Simulation summary

[r2SCAN + transition-state theory with a kT/h prefactor] a Si dangling bond (backed by two O and one Si) near the interface of SiO2 on Si(110), 1.4 Å into the amorphous SiO2 from interface 1, total charge 0, reaction: among the atoms of Si• + H2S, a step that breaks S-H and forms Si-H (remark: one path at one site in one model; a more direct path may be much lower; the products have a lower arrangement; not checked against measurements): log10 of the zero-point-corrected reverse rate per second (at 125 °C) = 9.5, log10 of the zero-point-corrected reverse rate per second (at 400 °C) = 11.1
[r²SCAN] a-InGaZnO (In:Ga:Zn = 1:2:1), O atom (bonded to 1 In and 2 Ga; to 1 In, 2 Ga and 1 Zn without the defect; 2.65 Å from the defect) at interstitial H (charge -1; as a hydroxyl; nearest metals Zn at 2.5 Å, Zn at 2.5 Å, Ga at 2.6 Å, Ga at 2.6 Å and Ga at 2.9 Å) (remark: such values missed their lab check; a learned potential made the glass; metals trap two of the electrons, and in HSE06 such forms are almost never as stable as charge +1; includes a lasting rearrangement of the glass): quadrupole coupling C_Q of ¹⁷O = -5.07 MHz, field-gradient asymmetry η = 0.71
[r2SCAN with a full core hole] a-InGaZnO (In:Ga:Zn = 2:3:1), O atom (neighbours Ga at 1.85 Å (which has 5 O), Ga at 1.87 Å (5 O), In at 2.21 Å (5 O)), pristine, quenched model 8, 1 eV broadening, energies calibrated against the measured ZnO peak (remark: not checked against measurements; a learned potential made the glass): peak cross-section of the O K-edge absorption (1st of 3 peaks) = 0.94 Mb, peak cross-section of the O K-edge absorption (2nd of 3 peaks) = 1.31 Mb, peak cross-section of the O K-edge absorption (3rd of 3 peaks) = 0.31 Mb
[ωB97M-V/C-PCM//B3LYP-D4] aqueous oxidation of the Si-H bond of Si(OSiH₃)(SiH₃)₂-H (a cluster model of silicon's native oxide) by ClO⁻, stepwise oxidation mechanism, 3 additional explicit waters, etchant concentration 1 mol/L (remark: this method missed its lab check; no saddle was found, so a constrained structure stands in for it; in ωB97M-V/SMD it lies below a neighboring minimum, so is no barrier from that side): Gibbs energy of the first transition state relative to the separated reactants (Si-O forms, 25 °C) = 20.4 kJ/mol
[r2SCAN ΔSCF] bixbyite In₂O₃, defect pair of C substituting for O and Zn substituting for In, charge +3, on the In site with 6 O at 2.13 to 2.23 Å, atom: O with 1 C at 1.29 Å and 2 In at 2.28 to 2.35 Å, 1.3 Å from the defect (remark: such values missed their lab check): core-level O 1s binding-energy shift (relative to the perfect crystal) = 3.40 eV, initial-state part of the O 1s shift (relative to the perfect crystal) = 2.79 eV, final-state (screening) part of the O 1s shift (relative to the perfect crystal) = 0.61 eV
[harmonic transition-state theory on r2SCAN+rVV10//rev-vdW-DF2] reaction Co(CH₂CHCH₂)(CO)₃* → Co(CH₂CHCH)(CO)₃* + H* on Co/Si-terminated CoSi(100) precovered with 15.4 H per nm², slab area 1.56 × 10⁻¹⁴ cm² per cell (remark: the same calculation in rev-vdW-DF2 missed its lab check on clean surfaces' barriers; an adsorbed state may be short-lived; the slab's lower magnetic state isn't used; may be too fast, as any rise to the separated fragments isn't counted): log10 of the forward rate constant in s⁻¹ (200 °C) = 7.0, log10 of the forward rate constant in s⁻¹ (300 °C) = 8.1, log10 of the forward rate constant in s⁻¹ (400 °C) = 8.9
[LAK on r2SCAN geometries] a-InGaZnO (In:Ga:Zn = 1:4:1), Ga atom (bonded to 4 O; 3.68 Å from the defect) at an O vacancy holding two H (charge 0; as two H on metals; the missing O was bonded to 3 Ga; nearest metals Ga at 2.1 Å, Ga at 2.3 Å, Ga at 2.9 Å, Zn at 3.0 Å and Ga at 3.2 Å) (remark: such values missed their lab check; a learned potential made the glass; includes a lasting rearrangement of the glass): quadrupole coupling C_Q of ⁷¹Ga = -13.5 MHz
[RPBE//rev-vdW-DF2] elementary step Ir(hfac)* → Ir(CF₃C(O)CC(CF₃)O)* + H* on the Ir(100) surface, hfac: hexafluoroacetylacetonate (remark: this method puts whole depositions too far uphill): reaction energy (each species adsorbed separately) = -0.43 eV
[r²SCAN] GeTe (R3m), polar rhombohedral structure, in compression along [10-10], other stresses relaxed (remark: past the first instability in r2SCAN): true compressive stress (at 24% compressive strain) = 6.63 GPa
[a mean-field microkinetic model on rev-vdW-DF2 (worse than guessing on published processes)] thermal ALD of PtSi on Si-terminated PtSi(011) (b < a < c setting) using sequential Pt(CH₂CHCH₂)₂, SiH₄ and H₂ pulses, doses: 10 Pa for 2 s then 100 Pa for 10 s then 100 Pa for 10 s, with 5 s purges (remark: this model missed its lab check; growth from the precursor alone may be false; the model has no sink for the precursor's carbon, so any that stays limits growth; saturation is unsure, as dense layers rebuild the surface; self-limited growth): net Pt growth per cycle (200 °C) = 2.6 atoms/nm², net Si growth per cycle (200 °C) = 2.6 atoms/nm²
[RPBE//rev-vdW-DF2] NbF₅ adsorbed on the Si-terminated NbSi₂(101̄2) surface pre-covered by 13.7 F nm⁻², slab area 1.53 × 10⁻¹⁴ cm² per cell (remark: the same calculation in rev-vdW-DF2 missed its lab check on clean surfaces; the surface itself rearranges; an adsorbed state may be short-lived; it may split as it lands; may include a further rebuilding of the surface): adsorption energy (negative if bound) = 0.18 eV
[r2SCAN on HSE06 geometries] beta-Ga₂O₃, defect pair of Fe substituting for Ga and Mg substituting for Ga, charge +1, spin 3/2, on the Ga site with 6 O at a mean 2.00 Å and the Ga site with 6 O at a mean 2.00 Å, about C1 symmetry, nucleus: O with 1 Fe at 1.86 Å and 2 Ga at 1.89 to 1.91 Å, 1.86 Å from the atom with the most spin (remark: the ground state is unsure): quadrupole coupling eQVzz/h of ¹⁷O = 6.52 MHz, net spin on the atom (in its Voronoi cell) = 0.079 electrons